Simulation summary

| formula | space group | measured | theory | result |
|---|---|---|---|---|
| AgMoPO4F2 | P-1 | - | r²SCAN+rVV10 | ρ_calc 4.69 g/cm3; energy above the lowest-energy combination of other phases 44 meV atom⁻¹; atomization energy per atom 4.99 eV/atom; D(E_F) 0.06 per eV per atom |
| GaPt2CoFe4 | P4/mmm, no. 123 | - | DFT (r2SCAN) | atomic volume 13.0 Å3/atom |
| YMnO3 | P63cm | density = 5.14 g/cm³ (hexagonal, single crystal) | DFT (r2SCAN) | ρ_calc 5.16 g/cm3; energy above the lowest-energy combination of other phases -28 meV atom⁻¹; atomization energy per atom 6.21 eV/atom |
| Ni3AgAs3 | C2/m | - | r²SCAN+rVV10 | ρ_calc 8.29 g/cm3; energy above the lowest-energy combination of other phases 40 meV atom⁻¹; atomization energy per atom 4.10 eV/atom; D(E_F) 0.42 per eV per atom |